Computed values

gas-phase reaction Sn(NEt2)4 + H2S → Sn(NEt2)3(SH) + HNEt2
functional: transition-state theory on PBE0-D3(BJ)
remark: not checked against measurements; the reactants first form a complex; the barrier from the reactants' complex may be much higher
common logarithm of the pseudo-unimolecular rate constant in s⁻¹ at 200 °C with the co-reactant at 100 Pa: 3.4
common logarithm of the pseudo-unimolecular rate constant in s⁻¹ at 300 °C with the co-reactant at 100 Pa: 3.2
common logarithm of the pseudo-unimolecular rate constant in s⁻¹ at 400 °C with the co-reactant at 100 Pa: 3.0

HCHO* → HCO* + H* step on ruthenium/silicon-terminated CsCl-type RuSi(110)
functional: harmonic transition-state theory on RPBE//rev-vdW-DF2
log10 k_f(200 °C) in s⁻¹: 5.8
log10 k_f(300 °C) in s⁻¹: 7.1
log10 k_f(400 °C) in s⁻¹: 7.9
log10 of the reverse rate coefficient in s⁻¹ per surface site at 300 °C, for unit coverages of the reacting species: 7.1
log₁₀ of the surface reaction probability per collision from the gas phase at 300 °C: -7.8